First-principles data

PBEsol run on Si(001)-2×1 with adsorbed H on all spectator sites, band of the antisymmetric deformation of CH3 bonded to Si (2 modes per cell) at the reacting site after the step SiH3CH3(g) → SiH3* + CH3* (at the two atoms of one dimer (bare Si and bare Ge)), 2.4 nm² cell (remark: the product may have lower forms) finished: intensity-weighted average harmonic wavenumber = 1371 cm-1
rev-vdW-DF2 run on α-cristobalite SiO2(101) surface with 4.9 single silanol groups per nm², band of the Hf-O stretch of OH bonded to Hf (mixed with the motion of the slab's own bonds; the highest in wavenumber of 3 such; one mode per cell) at the reacting site before the step Hf-O-H* + GaMe3 → Hf-O-GaMe2* + CH4 (earlier: HfCl4 binds at O-H and loses Cl as HCl, then H2O replaces the grafted group's Cl with OH, releasing HCl (three times)), 1.6 nm² cell (remark: such values missed their lab check in r2SCAN+rVV10; less sure, as it couples to atoms that were held) finished: wave number (harmonic) = 685 cm-1
PBEsol run on hydroxylated m-HfO2(-111) with 2.3 terminal and 2.3 bridging OH groups per nm², band of the bend of OH bonded to two Hf (the 3rd highest in wavenumber of 5 such; 2 modes per cell) at the reacting site before the step O-H* + RuCp2 → O-Ru(C5H5)* + CpH, 1.3 nm² cell (remark: such values missed their lab check in r2SCAN+rVV10) finished: intensity-weighted average harmonic wavenumber = 807 cm-1
PBEsol at r2SCAN's lattice run on sapphire (Al2O3), oxygen-lanthanum pair (O_{i}–La_{Al}), charge 0, C1 symmetry, local vibrational mode: the 2nd highest of 2, mainly a stretch of Al-O (remark: its lab check passed, but had no case like this; may lie within the host's longitudinal optical band) finished: wave number within the harmonic approximation = 885 cm-1
rev-vdW-DF2 run on bare a-InGaZnO4, band of the umbrella of CH3 bonded to Al (the lower in wavenumber of 2 such; one mode per cell) at the reacting site before the step AlMe2* → AlMe* + Me* (earlier: AlMe3 monomer dissociates at its bond to Me), 1.2 nm² cell (remark: such values missed their lab check in r2SCAN+rVV10; one small patch, and a learned potential made the glass) finished: wave number (harmonic) = 1137 cm-1
r2SCAN run on 4H-SiC in No. 186, carbon-arsenic pair (C_{i}–As_{Si}), 4H polytype, charge 0, Cs symmetry, local vibrational mode: the highest of 2, mainly a stretch of C-C finished: wave number within the harmonic approximation = 1438 cm-1, ω_harm (¹²C → ¹³C at the defect's C) = 1407 cm-1, harmonic frequency with one ¹²C atom 1.40 Å from the defect's C replaced by ¹³C = 1415 cm-1
PBEsol run on zinc-blende ZnS(110), with one H2S for each top Zn, a third of them split into SH and H, band of the S-H stretch of hydrogen-bonded SH2 bonded to Zn (one mode per cell) at the reacting site after the step S-H* + HfCl4 → S-HfCl3* + HCl, 1.2 nm² cell (remark: the product may have lower forms) finished: wave number (harmonic) = 1967 cm-1
PBEsol run on clean (111) surface of iridium, band of the bend of CH bonded to two C and Co (mixed with the C-C stretch of CH bonded to two C and Co; the highest in wavenumber of 6 such; 2 modes per cell) at the reacting site after the step CoCp(CO)2 → Co(C5H5)(CO)* + CO*, 1.0 nm² cell (remark: such values missed their lab check in r2SCAN+rVV10; the product may have lower forms) finished: intensity-weighted average harmonic wavenumber = 1398 cm-1
HSE06 at r2SCAN's lattice run on HfZrO4 in Pc, Si on Hf's site next to Sr on Hf's site, polar orthorhombic phase, Hf and Zr in alternate (001) planes, charge -2, C1 symmetry, local vibrational mode: the 3rd highest of 3, mainly a stretch of O-Si (remark: its lab check passed, but had no case like this; may lie within the host's longitudinal optical band) finished: wave number within the harmonic approximation = 831 cm-1
r2SCAN+rVV10 run on clean, 2×1-reconstructed (001) face of germanium, gain peak (mostly the symmetric Ge-H stretch of GeH3 bonded to Ge) in the infrared difference spectrum (after less before, reacting groups only, field normal to the surface, 20 cm-1 line width) of the step GeH4(g) → GeH3* + H* (at the two atoms of one dimer (bare Ge and bare Ge)), 2.6 nm² cell (remark: the product may have lower forms) finished: wave number (harmonic) = 2115 cm-1
HSE06 at r2SCAN's lattice run on hexagonal La2O3 in No. 164, hydrogen-germanium pair (H_{i}–Ge_{La}), charge +2, C1 symmetry, local vibrational mode: the 2nd highest of 3 found about its light atoms, a bend or wag of H across its bond to O finished: wave number within the harmonic approximation = 877 cm-1
PBEsol at r2SCAN's lattice run on ZrSiO4 in No. 141, vacancy-phosphorus pair (V_{Zr}–P_{Si}), charge -1, C1 symmetry, local vibrational mode: the 2nd highest of 3 found about its light atoms, mainly a stretch of Si-O, in a phonon gap (remark: its lab check passed, but had no case like this) finished: wave number within the harmonic approximation = 749 cm-1
PBEsol run on β-phase Si3N4 (0001) surface with areal densities of 6.0 NH2/nm² and 6.0 NH/nm², band of the symmetric N-H stretch of NH2 bonded to Hf and N (one mode per cell) at the reacting site after the step N-HfCl3* + N2H4 → N-HfCl2(NHNH2)* + HCl (earlier: HfCl4 binds at N-H and loses Cl as HCl), 1.5 nm² cell (remark: such values missed their lab check in r2SCAN+rVV10; the product may have lower forms) finished: wave number (harmonic) = 3297 cm-1
rev-vdW-DF2 run on Ru(0001), with a quarter layer of O in hcp hollows (2×2), band of the antisymmetric deformation of CH3 bonded to N (mixed with the antisymmetric deformation of CH3 bonded to Si; the 2nd highest in wavenumber of 3 such; 2 modes per cell) at the reacting site after the step SiMe3(NMe2) → SiMe3* + NMe2*, 1.0 nm² cell (remark: such values missed their lab check in r2SCAN+rVV10; the product may have lower forms) finished: intensity-weighted average harmonic wavenumber = 1423 cm-1
r2SCAN+rVV10 run on otherwise clean Si0.75Ge0.25(001)-2×1, band of the bend of SiH bonded to Ge and two Si (mixed with the bend of SiH bonded to three Si; 2 modes per cell) at the reacting site before the step H* + H* → H2(g) (at the two atoms of one dimer (Si-H and Si-H)), 2.4 nm² cell finished: intensity-weighted average harmonic wavenumber = 613 cm-1, harmonic frequency ω of the deuterated analog (D for H) = 457 cm-1
r2SCAN run on monoclinic ZrO2 in No. 14, vacancy-silicon pair (V_{O}–Si_{Zr}), charge +2, at a 4-fold site of O and a 3-fold site of O, C1 symmetry, local vibrational mode: the 2nd highest of 2 (remark: its lab check passed, but had no case like this; may lie within the host's longitudinal optical band) finished: wave number within the harmonic approximation = 832 cm-1, ω_harm (defect ²⁸Si → ³⁰Si) = 824 cm-1, harmonic vibrational frequency with ¹⁸O substituted for ¹⁶O at an O site 1.67 Å from the defect Si atom = 817 cm-1
RPBE at r2SCAN's lattice run on α-quartz GeO2, hydrogen-vacancy pair (H_{i}–V_{Ge}), charge -1, C1 symmetry, local vibrational mode: the highest of 5, mainly a stretch of O-H (remark: rough, as the stretch pulls hard on its neighbours) finished: vibrational wavenumber in the harmonic approximation using a cell with 72 sites and a single k point = 2723 cm-1
rev-vdW-DF2 run on clean (110) surface of molybdenum, band of the skeletal bend at CH bonded to two C and two Mo (the lower in wavenumber of 2 such; 2 modes per cell) at the reacting site before the step C5H5* + H* → CpH (earlier: CpH dissociates at a bond to H), 1.1 nm² cell (remark: such values missed their lab check in r2SCAN+rVV10) finished: intensity-weighted average harmonic wavenumber = 547 cm-1
RPBE at r2SCAN's lattice run on Cu2O in Pn-3m, N on O's site next to a vacancy of O, charge -1, Cs but nearly C3v symmetry, local vibrational mode: the 2nd highest of 3 (remark: its lab check passed, but had no case like this; the structure may be metastable in r2SCAN) finished: wave number within the harmonic approximation = 695 cm-1
rev-vdW-DF2 run on clean (111) surface of rhodium, band of the rock of CH3 bonded to C (mixed with the twist of CH2 bonded to C and Zn; twist of CH2 bonded to C and Rh; the highest in wavenumber of 4 such; 2 modes per cell) at the reacting site after the step ZnEt2 → ZnEt* + Et*, 1.0 nm² cell (remark: such values missed their lab check in r2SCAN+rVV10; the product may have lower forms) finished: intensity-weighted average harmonic wavenumber = 1189 cm-1
RPBE run on 2H-WS2 in P63/mmc, Mo on W's site next to interstitial H, 2H polytype, at the measured lattice, charge -1, Cs symmetry, local vibrational mode: the 2nd highest of 4, a bend or wag of H across its bond to S finished: wave number within the harmonic approximation = 785 cm-1
HSE06 at r2SCAN's lattice run on C in Fd-3m, Al on C's site next to interstitial C, charge -2, Cs symmetry, local vibrational mode: the 3rd highest of 5 found about its light atoms, mostly of atoms other than the defect's C (remark: the defect has a further local mode, which wasn't calculated) finished: wave number within the harmonic approximation = 1517 cm-1
r2SCAN+rVV10 run on AlN(10-10) fully covered with Al–NH2 and N–H groups (one adsorbate per top-layer Al or N), band of the rock of NH2 bonded to Al and Hf (mixed with the antisymmetric Al-N stretch of NH bonded to three Al; one mode per cell) at the reacting site after the step N-H* + N-Hf(NH2)3* → (N)2Hf(NH2)2* + NH3 (earlier: HfCl4 binds at N-H and loses Cl as HCl, then NH3 replaces the grafted group's Cl with NH2, releasing HCl (three times)), 0.9 nm² cell (remark: the product may have lower forms) finished: wave number (harmonic) = 662 cm-1
PBEsol at r2SCAN's lattice run on wurtzite ZnO, silicon-magnesium pair (Si_{Zn}–Mg_{Zn}), charge +2, Cs symmetry, local vibrational mode: the 2nd highest of 9 found about its light atoms (remark: its lab check passed, but had no case like this; further local modes may be missing) finished: wave number within the harmonic approximation = 806 cm-1
PBEsol at r2SCAN's lattice run on ZB GaAs, vacancy-nitrogen pair (V_{As}–N_{As}), charge +1, C1 symmetry, local vibrational mode: the 2nd highest of 3 (remark: the cell may be too small) finished: vibrational wavenumber in the harmonic approximation using a cell with 64 sites and a single k point = 427 cm-1
RPBE at r2SCAN's lattice run on BN in F-43m, vacancy of B next to interstitial H, charge -1, C1 but nearly C3v symmetry, local vibrational mode: the highest of 2, mainly a stretch of N-H finished: wave number within the harmonic approximation = 2977 cm-1